Simulation summary

B1WC predicts that ScInSe2 (P63/mmc) (-2% biaxial strain in the (0001) plane) has a strain energy of 6.477 meV atom⁻¹ and an average in-plane normal stress (+ tensile, − compressive) of -2.018 GPa.

r2SCAN predicts that SrAl2C2 (P-3m1) (+2.4% biaxial (0001) strain at constant perpendicular cell length) has a strain energy of 15.11 meV atom⁻¹ and an average in-plane normal stress (+ tensile, − compressive) of 6.793 GPa.

SCAN gives tiemannite (HgSe) (+2% (110) biaxial strain) a strain energy of 5.329 meV atom⁻¹ and an average in-plane normal stress (+ tensile, − compressive) of 1.509 GPa.

r2SCAN predicts that KBa2BiO5 (Immm) (-1% biaxial strain in the (010) plane) has a strain energy of 2.037 meV atom⁻¹ and an average in-plane normal stress (+ tensile, − compressive) of -1.752 GPa.

WC predicts that zinc-blende CdTe (F-43m) (+1% biaxial strain in the (111) plane) has a strain energy of 1.390 meV atom⁻¹ and an average in-plane normal stress (+ tensile, − compressive) of 0.727 GPa.

PET-MAD-S 1.6 (machine-learned potential) gives orthorhombic LaTaO4 (-2.4% (010) biaxial strain) a strain energy of 19.55 meV atom⁻¹ and an average in-plane normal stress (+ tensile, − compressive) of -9.934 GPa.

r2SCAN+D3(BJ) gives 1T-HfSe2 (shear strain of +1.2% between the [1-100] and [11-20] directions) a strain energy of 0.581 meV atom⁻¹ and a shear component of the stress tensor of 0.620 GPa.

PBEsol gives CN (Pnnm) (-4.5% biaxial (010) strain at constant perpendicular cell length) a strain energy of 95.02 meV atom⁻¹ and an average in-plane normal stress (+ tensile, − compressive) of -59.71 GPa.

r2SCAN gives LaY3Pd4O10 (Pm) (+2.4% biaxial (001) strain at constant perpendicular cell length) a strain energy of 16.33 meV atom⁻¹ and an average in-plane normal stress (+ tensile, − compressive) of 7.963 GPa.

PET-OMat-S (machine-learned potential) gives chalcopyrite ZnSiN2 (+2% (110) biaxial strain) a strain energy of 10.20 meV atom⁻¹ and an average in-plane normal stress (+ tensile, − compressive) of 7.574 GPa.

PET-MAD-S 1.6 (machine-learned potential) predicts that HfFeIrIn (F-43m) (+2.4% biaxial strain in the (110) plane, other dimensions held) has a strain energy of 23.92 meV atom⁻¹ and an average in-plane normal stress (+ tensile, − compressive) of 9.516 GPa.

GFN1-xTB (tight binding) gives Al6P5As (P-4m2) (uniaxially strained by +1.6% along [001]) a strain energy of 1.116 meV atom⁻¹ and a uniaxial tensile stress (negative in compression) of 1.059 GPa.

PBEsol gives AlB2P3 (P3m1) (+1.5% uniaxial strain along [0001], other dimensions held) a strain energy of 3.035 meV atom⁻¹ and a uniaxial tensile stress (negative in compression) of 4.471 GPa.

PBEsol gives BaHfV2O8 (P-3m1) (+2% biaxial (10-10) strain at constant perpendicular cell length) a strain energy of 5.934 meV atom⁻¹ and an average in-plane normal stress (+ tensile, − compressive) of 2.772 GPa.

PET-MAD-S 1.6 (machine-learned potential) predicts that rock salt NbC (uniaxially strained by +1.5% along [111]) has a strain energy of 1.317 meV atom⁻¹ and a uniaxial tensile stress (negative in compression) of 2.663 GPa.

PET-OMat-S (machine-learned potential) gives Si2N2O (Cmc21) (uniaxially strained by -1.5% along [001]) a strain energy of 2.631 meV atom⁻¹ and a uniaxial tensile stress (negative in compression) of -4.597 GPa.

PBEsol gives Ga4PAsSb2 (Pmm2) (+1.5% uniaxial strain along [010], other dimensions held) a strain energy of 1.929 meV atom⁻¹ and a uniaxial tensile stress (negative in compression) of 1.674 GPa.

r2SCAN+D4 gives MgCd4O5 (I-4) (uniaxially strained by -1.5% along [001]) a strain energy of 0.277 meV atom⁻¹ and a uniaxial tensile stress (negative in compression) of -0.366 GPa.

r2SCAN gives Al4P3Sb (R3m) (uniaxially strained by -1.2% along [0001]) a strain energy of 1.495 meV atom⁻¹ and a uniaxial tensile stress (negative in compression) of -1.765 GPa.

r2SCAN+D3(BJ) predicts that AlInN2 (P-4m2) (under uniaxial strain of +3% in the [100] direction, other dimensions fixed) has a strain energy of 11.10 meV atom⁻¹ and a uniaxial tensile stress (negative in compression) of 9.091 GPa.

r2SCAN gives SnGeSeTe (R3m) (+3% (0001) biaxial strain) a strain energy of 11.92 meV atom⁻¹ and an average in-plane normal stress (+ tensile, − compressive) of 2.230 GPa.

PET-OMat-S (machine-learned potential) gives chalcopyrite ZnGeAs2 (I-42d) (+3.6% biaxial strain in the (110) plane) a strain energy of 23.78 meV atom⁻¹ and an average in-plane normal stress (+ tensile, − compressive) of 4.189 GPa.

PBEsol predicts that Cu2ZnSiS2Te2 (C2) (-0.75% (001) biaxial strain) has a strain energy of 0.828 meV atom⁻¹ and an average in-plane normal stress (+ tensile, − compressive) of -0.832 GPa.

PET-MAD-S 1.6 (machine-learned potential) gives InAl3Sb2P2 (P3m1) (under uniaxial strain of +1.5% in the [1-100] direction, other dimensions fixed) a strain energy of 1.824 meV atom⁻¹ and a uniaxial tensile stress (negative in compression) of 1.498 GPa.

SevenNet-0 (machine-learned potential) predicts that InGa2AlSb2As2 (Cm) (-2% uniaxial strain along [001]) has a strain energy of 1.826 meV atom⁻¹ and a uniaxial tensile stress (negative in compression) of -1.020 GPa.

PET-MAD-S 1.6+D3(BJ) (machine-learned potential) predicts that MgSe (R3m) (uniaxially strained by -1.6% along [1-100]) has a strain energy of 1.031 meV atom⁻¹ and a uniaxial tensile stress (negative in compression) of -0.761 GPa.

SevenNet-0 (machine-learned potential) gives ScMo5 (C2/m) (+1.5% biaxial (001) strain at constant perpendicular cell length) a strain energy of 9.064 meV atom⁻¹ and an average in-plane normal stress (+ tensile, − compressive) of 5.509 GPa.

PET-OMat-S (machine-learned potential) gives TaNiGa (F-43m) (-1% biaxial strain in the (001) plane) a strain energy of 2.939 meV atom⁻¹ and an average in-plane normal stress (+ tensile, − compressive) of -3.030 GPa.

HSE06 predicts that PtGe2 (Pnnm) (+2% (001) biaxial strain) (remark: doubtful) has a strain energy of 13.19 meV atom⁻¹.

PBEsol gives Mg3ZnO4 (P3m1) (+0.75% (0001) biaxial strain) a strain energy of 0.878 meV atom⁻¹ and an average in-plane normal stress (+ tensile, − compressive) of 1.736 GPa.

MEAM (force field) predicts that L10 CoPt (uniaxially strained by -2.4% along [110]) has a strain energy of 3.470 meV atom⁻¹ and a uniaxial tensile stress (negative in compression) of -3.329 GPa.

LDA gives gamma-Ge3N4 (Fd-3m) (uniaxially strained by +2% along [001]) a strain energy of 3.638 meV atom⁻¹ and a uniaxial tensile stress (negative in compression) of 6.040 GPa.